DFT results

Q: What does HSE06+D3 give for Zn5Se4S in R3m?
A: The E$_{form}$ is -0.9 eV/atom.

Task: estimate the LAK result for Zn$_2$SrP$_2$ in P$\bar{3}$m1.
Answer: E$_{form}$ -0.8 eV/atom